Formula  Case  Method  Remark  Outward kinetic energy left to the HfF3O once it has escaped (estimated after a recoil of 16.91 eV) [eV]  Outward kinetic energy left to the HfF3O once it has escaped (estimated after a recoil of 21.97 eV) [eV]  Outward kinetic energy left to the HfF3O once it has escaped (estimated after a recoil of 28.35 eV) [eV]
a-HfO2 carrying 6.7 OH nm⁻², 6.7 nm⁻² of which were then replaced by F  recoil ejection of HfF from the surface, outward-normal kick to the whole HfF group, 2 Hf-O and 3 Hf-F bonds to the surface, Hf 1.90 Å below the highest atom, 1.19 nm² cell, 0 K  r²SCAN molecular dynamics  not checked against measurements; a learned potential made the glass  0.30  3.62  7.60